PBEsol run on Al₆P₅As in C222 finished: effective mass of electrons = 0.31 m_e
r2SCAN run on SrSn₂Te₃ in P3̄m1 finished: effective mass of electrons = 0.19 m_e
r2SCAN+rVV10 run on KTlBa2Br6 in R3 finished: effective mass of electrons = 1.39 m_e
rSCAN run on Ca₄SeTe₃ in R3m (remark: doubtful) finished: effective mass of electrons = 0.32 m_e
TASK run on Cu2GaBS4 in I-4 finished: effective mass of electrons = 0.45 m_e
HSE06 run on Mg₂GeZn₂O₅ in R3m finished: effective mass of electrons = 0.77 m_e
PBEsol run on lead metaniobate in C2/m finished: effective mass of electrons = 0.94 m_e
PBEsol run on SrSnS₂ in Cm (remark: doubtful: the gap is so narrow that the bands may be inverted) finished: effective mass of electrons = 0.14 m_e
r2SCAN run on LuInNb₂O₈ in Cm finished: effective mass of electrons = 1.47 m_e
HSE06 run on Sc₂SnSeS₃ in Cm finished: effective mass of electrons = 0.41 m_e
r2SCAN run on ZnLaLuSiO₆ in R3 finished: effective mass of electrons = 0.51 m_e
r2SCAN run on Zn2SnS4 in I-42m finished: effective mass of electrons = 0.27 m_e